Computed values

We ran PBEsol+DMFT on VP4 (space group #15) (+1.5% biaxial strain in the (100) plane) and found that its largest long-lived d-shell local moment in the paramagnetic state is 0.729 μ_B, its max. d-shell μ_inst is 2.007 μ_B and its mass enhancement factor is 1.785.
When NaCu2VS4 (space group #111) is calculated with PBEsol+DMFT, the largest long-lived d-shell local moment in the paramagnetic state is 0.006 μ_B and the max. d-shell μ_inst is 1.702 μ_B.
We ran PBEsol+DMFT on Cr2ZrTi2CP4 (space group #44) and found that its largest long-lived d-shell local moment in the paramagnetic state is 2.780 μ_B and its max. d-shell μ_inst is 3.176 μ_B.
We ran PBEsol+DMFT on Y2TaNbSn2 (space group #115) (+1.5% shear strain between [110] and [001]) and found that its largest long-lived d-shell local moment in the paramagnetic state is 0.124 μ_B, its max. d-shell μ_inst is 1.732 μ_B and its mass enhancement factor is 1.022.
When ScBi3Ru2O9 (space group #12) is calculated with PBEsol+DMFT, the largest long-lived d-shell local moment in the paramagnetic state is 0.647 μ_B, the max. d-shell μ_inst is 1.412 μ_B and the mass enhancement factor is 2.017.
When MoO2 (space group #60) is calculated with PBEsol+DMFT, the largest long-lived d-shell local moment in the paramagnetic state is 0.147 μ_B, the max. d-shell μ_inst is 1.609 μ_B and the mass enhancement factor is 1.168.
We ran PBEsol+DMFT on Ag4TiTe4 (space group #121) and found that its largest long-lived d-shell local moment in the paramagnetic state is 0.031 μ_B and its max. d-shell μ_inst is 1.605 μ_B.
When NbNi7 (space group #187) is calculated with PBEsol+DMFT, the largest long-lived d-shell local moment in the paramagnetic state is 0.286 μ_B, the max. d-shell μ_inst is 1.746 μ_B and the mass enhancement factor is 1.741.
When KTlMnSnI6 (space group #146) (on the lattice of TlAgMnSnI6) is calculated with PBEsol+DMFT, the largest long-lived d-shell local moment in the paramagnetic state is 4.841 μ_B and the max. d-shell μ_inst is 4.858 μ_B.
We ran PBEsol+DMFT on AgMnTiS4 (space group #74) (+1.5% biaxial strain in the (001) plane) and found that its largest long-lived d-shell local moment in the paramagnetic state is 3.827 μ_B and its max. d-shell μ_inst is 3.964 μ_B.
When Mn7Ni (space group #47) (+3% biaxial strain in the (001) plane) is calculated with PBEsol+DMFT, the largest long-lived d-shell local moment in the paramagnetic state is 1.074 μ_B, the max. d-shell μ_inst is 2.321 μ_B and the mass enhancement factor is 2.220.
When NaNi2Ga (space group P63/mmc) is calculated with PBEsol+DMFT, the largest long-lived d-shell local moment in the paramagnetic state is 0.116 μ_B, the max. d-shell μ_inst is 0.970 μ_B and the mass enhancement factor is 1.487.
We ran PBEsol+DMFT on Mo2Ag3Co3 (space group #38) and found that its largest long-lived d-shell local moment in the paramagnetic state is 0.378 μ_B, its max. d-shell μ_inst is 1.879 μ_B and its mass enhancement factor is 1.440.
We ran PBEsol+DMFT on MnAu8Cu2 (space group C2/m) and found that its largest long-lived d-shell local moment in the paramagnetic state is 3.900 μ_B and its max. d-shell μ_inst is 3.980 μ_B.
When D023 MnPd3 (space group I4/mmm) (-3% biaxial strain in the (001) plane) is calculated with PBEsol+DMFT, the largest long-lived d-shell local moment in the paramagnetic state is 4.067 μ_B and the max. d-shell μ_inst is 4.147 μ_B.
When L21 HfCo2Sn is calculated with PBEsol+DMFT, the largest long-lived d-shell local moment in the paramagnetic state is 0.519 μ_B, the max. d-shell μ_inst is 1.431 μ_B and the mass enhancement factor is 1.997.
We ran PBEsol+DMFT on TiSn3S7Se (space group R3m) and found that its largest long-lived d-shell local moment in the paramagnetic state is 0.000 μ_B and its max. d-shell μ_inst is 1.391 μ_B.
We ran PBEsol+DMFT on LaCoGe6 (space group #123) and found that its largest long-lived d-shell local moment in the paramagnetic state is 0.199 μ_B, its max. d-shell μ_inst is 1.378 μ_B and its mass enhancement factor is 1.130.
When MoOBr2 (space group C2/m) (at 4 GPa) is calculated with PBEsol+DMFT, the largest long-lived d-shell local moment in the paramagnetic state is 0.222 μ_B, the max. d-shell μ_inst is 1.715 μ_B and the mass enhancement factor is 1.249.
When SrCu2O3 (space group #59) (+1.6% biaxial strain in the (010) plane, other dimensions held) is calculated with PBEsol+DMFT, the largest long-lived d-shell local moment in the paramagnetic state is 0.798 μ_B and the max. d-shell μ_inst is 0.922 μ_B.
We ran PBEsol+DMFT on Mn6CN2 (space group #162) (at 5 GPa) and found that its largest long-lived d-shell local moment in the paramagnetic state is 1.403 μ_B, its max. d-shell μ_inst is 2.399 μ_B and its mass enhancement factor is 3.093.
We ran PBEsol+DMFT on Ti2PtAl3 (space group #194) (+3% biaxial strain in the (0001) plane) and found that its largest long-lived d-shell local moment in the paramagnetic state is 0.460 μ_B, its max. d-shell μ_inst is 1.696 μ_B and its mass enhancement factor is 1.352.
We ran PBEsol+DMFT on V2WNb2 (space group #166) (on the lattice of V2WMn2) and found that its largest long-lived d-shell local moment in the paramagnetic state is 0.149 μ_B, its max. d-shell μ_inst is 1.789 μ_B and its mass enhancement factor is 1.133.
We ran PBEsol+DMFT on Cu2CrSe4 (space group #40) and found that its largest long-lived d-shell local moment in the paramagnetic state is 1.116 μ_B, its max. d-shell μ_inst is 2.249 μ_B and its mass enhancement factor is 2.264.
We ran PBEsol+DMFT on Ba2LaRuO6 (space group #2) and found that its largest long-lived d-shell local moment in the paramagnetic state is 2.409 μ_B and its max. d-shell μ_inst is 2.720 μ_B.
When Rh2Sn3Pb (space group #42) is calculated with PBEsol+DMFT, the largest long-lived d-shell local moment in the paramagnetic state is 0.056 μ_B, the max. d-shell μ_inst is 1.156 μ_B and the mass enhancement factor is 1.066.
We ran PBEsol+DMFT on Sr3MnBi2O9 (space group #164) and found that its largest long-lived d-shell local moment in the paramagnetic state is 3.248 μ_B and its max. d-shell μ_inst is 3.438 μ_B.
When NiAg3Al3 (space group #160) is calculated with PBEsol+DMFT, the largest long-lived d-shell local moment in the paramagnetic state is 0.086 μ_B, the max. d-shell μ_inst is 0.948 μ_B and the mass enhancement factor is 1.155.
We ran PBEsol+DMFT on HfMo2N2 (space group Immm) and found that its largest long-lived d-shell local moment in the paramagnetic state is 0.096 μ_B, its max. d-shell μ_inst is 1.724 μ_B and its mass enhancement factor is 1.157.
We ran PBEsol+DMFT on NiMn2NbO6 (space group #1) and found that its largest long-lived d-shell local moment in the paramagnetic state is 4.810 μ_B and its max. d-shell μ_inst is 4.829 μ_B.
We ran PBEsol+DMFT on HfVCoSi2 (space group I-4m2) (on the lattice of HfZrCoSi2) and found that its largest long-lived d-shell local moment in the paramagnetic state is 2.582 μ_B and its max. d-shell μ_inst is 2.959 μ_B.
We ran PBEsol+DMFT on DyMnSb2 (space group P4/nmm) and found that its largest long-lived d-shell local moment in the paramagnetic state is 3.414 μ_B and its max. d-shell μ_inst is 3.580 μ_B.